First-principles data

When the gas-phase dissociative electron attachment e⁻ + TiCpF3 → TiCpF2⁻ + F is calculated with r2SCAN-D4//ωB97X-D3(BJ) (remark: not checked against measurements; a ground state's spin is unsure), the 0 K thermochemical limit for the reaction is 5.08 eV.

We ran r²SCAN on an O atom (bonded to 1 In and 2 Ga at 1.86 to 2.23 Å) in amorphous In-Ga-Zn oxide (In:Ga:Zn = 1:4:1) (defect-free, quenched sample 1) (remark: such values missed their lab check; a learned potential made the glass; the sign means little, as η is near 1) and found that its ¹⁷O quadrupolar coupling constant C_Q is -2.17 MHz and its quadrupolar asymmetry parameter η$_{Q}$ is 0.95.

When the reaction Ti(CH3)2Cp2(g) + 3 Al(C2H5)3(g) → Al3Ti(s) + 12/5 CpH(g) + 9 C2H4(g) + 53/10 H2(g) is calculated with RPBE//rev-vdW-DF2 (remark: this method missed its lab check, putting depositions too far uphill), the reaction energy (electronic) is 7.66 eV, the Gibbs free energy of reaction at 200 °C and 1 bar partial pressure of each gas is -1.63 eV, the Gibbs free energy of reaction at 300 °C and 1 bar partial pressure of each gas is -3.26 eV and the Gibbs free energy of reaction at 400 °C and 1 bar partial pressure of each gas is -4.87 eV.

We ran r2SCAN+rVV10 on one Pd atom on free-standing graphene with a single C vacancy whose 3 rim atoms are replaced by N (where it lands) and found that its Bader charge of Pd is 0.54 e, its atomic moment of palladium by Hirshfeld analysis is 0.66 μ_B, its total spin magnetic moment is 1 μ_B and its d$_{min}$(Pd–N) is 2.09 Å.

When iPrOH adsorbed on α-quartz SiO2(0001) with 9.7 geminal silanols per nm² (undissociated, 0.70 molecules/nm²) is calculated with r2SCAN+rVV10, the q$_{ads}$ (Bader, net) is 0.04 e and the E$_{vac}$(after adsorption) − E$_{vac}$(before adsorption) is -0.21 eV.

When gaseous RhCp(OH2) (name: aqua(cyclopentadienyl)rhodium) is calculated with ωB97X-D3(BJ), the stockholder (Hirshfeld) charge on Rh is 0.12 e, the Hirshfeld (stockholder) charge of coordinated cyclopentadienyl is -0.29 e, the Hirshfeld charge on the aqua ligand is 0.17 e, the integrated spin density on the Rh atom (Hirshfeld partitioning) is 1.59, the cyclopentadienyl ligand spin population from Hirshfeld analysis is 0.37 and the Hirshfeld spin population on the aqua ligand is 0.04.

We ran PW6B95-D3(BJ)//ωB97X-D3(BJ) on the gas-phase proton-transfer reaction RhH(CO)$_{4}$ + HCl → RhCl(CO)$_{4}$ + H$_{2}$ (remark: the same calculation in ωB97M-V missed its lab check on transition metals' reaction enthalpies) and found that its ΔH of reaction at 298 K is 1.6 kJ mol⁻¹.

When B-doped wurtzite Ga$_{0.75}$Sc$_{0.25}$N with B on 2.08% of cation sites (zero stress, one Ga$_{35}$Sc$_{12}$BN$_{48}$ SQS supercell, coherent switching path through the planar layered-hexagonal structure) is calculated with LDA (remark: the same calculation in r2SCAN+rVV10 missed its lab check; real films switch at far lower fields), the intrinsic coercive field from the maximum slope of the switching path, forward is 23.7 MV/cm and the backward intrinsic coercive field (maximum-slope estimate from the switching path) is 23.8 MV/cm.